First-principles data

FeTa3S6 (space group P6322)
functional: r²SCAN+rVV10
magnetic moment: 0.00 Bohr magnetons per atom

Li2ZnSe2 (space group P3m1, #156)
functional: r2SCAN meta-GGA
high-frequency dielectric constant ε_∞ used in the polaron model: 5.42
static dielectric constant used in the polaron calculation: 12.7

BaLu2O4 (space group Cmcm)
functional: Boltzmann equation in the hybrid HSE06
off-diagonal fraction κ_OD/κ_L at 300 K from phonon Boltzmann transport at the HSE06 level: 5.03 %
lattice thermal conductivity anisotropy ratio κ_max/κ_min at 300 K (BTE, HSE06): 1.64
phonon thermal conductivity κ_ph in the direction where it is lowest, from the Boltzmann equation with HSE06 at 300 K: 5.63 W/(m K)
mean relative phonon linewidth at 300 K (BTE, HSE06): 2.47 %
average lattice thermal conductivity at 300 K from the Boltzmann transport equation (HSE06): 6.95 W/(m K)
orientation-averaged phonon thermal conductivity at 300 K for a crystallite size of 20 nm, calculated with the HSE06 hybrid functional: 3.25 W/(m K)

HoAlGe (space group Cmcm, #63), (110) face
functional: r²SCAN+rVV10
γ_surf: 1.44 J/m^2

ordered Cd0.2Zn0.8Te (space group P3m1, #156)
functional: HSE06 hybrid DFT
mean atomic volume: 30.3 Å³/atom

Y2FeCrO6 (space group P21/c), (001) surface
functional: r2SCAN meta-GGA
γ_surf: 1.52 J/m^2

Li2Fe3F8 (space group P-1, #2)
functional: HSE06 hybrid DFT
mean atomic volume: 11.3 Å³/atom

Li7SbO6 (space group R3, #146)
functional: r2SCAN meta-GGA
formation energy per atom: -2.00 eV per atom

wurtzite gallium nitride, temperature: 300
functional: Boltzmann equation in the hybrid HSE06
average lattice thermal conductivity at 300 K from the Boltzmann transport equation (HSE06): 235.82 W/(m K)
phonon thermal conductivity κ_ph in the direction where it is lowest, from the Boltzmann equation with HSE06 at 300 K: 232.70 W/(m K)
lattice thermal conductivity anisotropy ratio κ_max/κ_min at 300 K (BTE, HSE06): 1.02
mean relative phonon linewidth at 300 K (BTE, HSE06): 0.18 %
off-diagonal fraction κ_OD/κ_L at 300 K from phonon Boltzmann transport at the HSE06 level: 0.03 %
measured: thermal conductivity 2 W/(cm K) (wurtzite)

YCo12B6 (space group R-3m)
functional: r2SCAN meta-GGA
magnetic moment: 0.51 Bohr magnetons per atom
measured: saturation moment per atom 0.342 μB (SrNi12B6 type, 4.2 K)

Sr2Pt2Cu (space group Immm), (001) surface
functional: r2SCAN meta-GGA
γ_surf: 0.71 J/m^2

Cu2AlBS4 (space group I-4, #82), temperature: 300
functional: Boltzmann equation in PBEsol
directionally averaged lattice thermal conductivity κ_l at 300 K from the phonon BTE with PBEsol force constants: 7.67 W/(m K)
smallest eigenvalue of κ_lat (PBEsol, phonon BTE, T = 300 K): 7.52 W/(m K)
max/min anisotropy ratio of κ_lat at 300 K from Boltzmann transport calculations using the PBEsol functional: 1.06
mean frequency-normalised phonon broadening at 300 K from Boltzmann transport with the PBEsol functional: 1.71 %
coherence fraction κ_C/κ_L at 300 K (PBEsol, BTE): 1.61 %

La5Bi2O12 (space group C2/m)
functional: r2SCAN meta-GGA
bulk modulus K: 121 GPa

CuGeAsSe (space group Pmn21), temperature: 300
functional: Boltzmann equation in r²SCAN
remark: without scattering by electrons
lattice thermal conductivity (κ_xx + κ_yy + κ_zz)/3 at 300 K (r2SCAN, BTE): 9.78 W/(m K)
r2SCAN BTE phonon thermal conductivity κ_ph in the direction of poorest heat conduction at 300 K: 8.83 W/(m K)
κ_L anisotropy (max/min) at 300 K from the r²SCAN phonon BTE: 1.29

RhSbS (space group P213)
functional: r2SCAN meta-GGA
magnetic moment: 0.00 Bohr magnetons per atom

double perovskite calcium magnesium tungstate
functional: HSE06 hybrid DFT
magnetic moment: 0.00 Bohr magnetons per atom

Ra2La2O5 (space group Cmce)
functional: HSE06 hybrid DFT
calculated E_g^dir: 4.65 eV
mass per unit volume: 8.27 g/cm^3
energy above the convex hull of competing phases: 69 meV per atom

SrThN2 (space group R-3m, #166)
functional: r2SCAN meta-GGA
magnetic moment: 0.00 Bohr magnetons per atom

MgZn4Te5 (space group I-4)
functional: r²SCAN+rVV10
calculated Kane energy at the minimum direct band gap: 14.30 eV

Ca3MgO (space group Pm-3m), (310) surface
functional: r2SCAN meta-GGA
γ_surf: 0.72 J/m^2

Y3AlO6 (space group R-3, #148), (11-23) face
functional: r2SCAN meta-GGA
γ_surf: 1.33 J/m^2

NdPtGa3 (space group I-4m2)
functional: r2SCAN meta-GGA
formation energy per atom: -0.81 eV per atom

CdSn2As2 (space group R-3m, #166)
functional: r²SCAN+rVV10
intermediate-to-maximum principal plasma frequency ratio: 1
fraction of incident solar radiation absorbed by a flat surface: 40 %
light transmittance τ_v of a layer of thickness 10 nm under daylight illumination: 11 %
−ε′/ε″ (532 nm): 0.00
R(532 nm): 61 %
reflectance difference between polarizations at 532 nm: 1 points

Mn3Ga2Al2 (space group C2/m, #12)
functional: r2SCAN meta-GGA
magnetic moment: 0.00 Bohr magnetons per atom

Y2MoO3(SeO3)3 (space group P-1, #2), (110) face
functional: r²SCAN+rVV10
γ_surf: 0.71 J/m^2

Gd2HfO5 (space group Cmcm, #63)
functional: HSE06 hybrid DFT
phonon mean free path at which the normalized cumulative κ_L reaches 0.5 (BTE with HSE06, T = 300 K): 57.0 nm
proportion of heat-carrying phonon scattering due to 4-phonon interactions at 300 K (Peierls-Boltzmann equation, HSE06 hybrid functional): 5.0 %

Ir3Au2 (space group R-3m, #166), (01-12) face
functional: r2SCAN meta-GGA
work function: 5.30 eV

chalcopyrite magnesium germanium phosphide
functional: an independent-particle absorption spectrum (r²SCAN+rVV10, shifted to HSE06's gap)
calculated optical absorption edge minus bandgap: 0.75 eV
birefringence Δn at 589 nm: 0.084
n(589 nm): 3.20

Ti2GeO6 (space group P-31m, #162)
functional: B3LYP
magnetic moment: 0.00 Bohr magnetons per atom

La3NiGa (space group C2/m)
functional: r2SCAN meta-GGA
formation energy per atom: -0.38 eV per atom

cadmium orthotellurate (space group R-3, #148)
functional: Boltzmann equation in r²SCAN
proportion of κ_L due to wave-like phonon tunnelling at 300 K (Boltzmann equation, r2SCAN): 8.18 %
κ_L anisotropy (max/min) at 300 K from the r²SCAN phonon BTE: 1.14
r2SCAN BTE phonon thermal conductivity κ_ph in the direction of poorest heat conduction at 300 K: 4.15 W/(m K)
mean relative spectral width of the phonon modes at 300 K from Boltzmann transport theory at the r²SCAN level: 3.57 %
orientationally averaged κ_lat at 300 K from r2SCAN: 4.53 W/(m K)

Ac2ZnO2 (space group I4/mmm)
functional: r2SCAN meta-GGA
magnetic moment: 0.00 Bohr magnetons per atom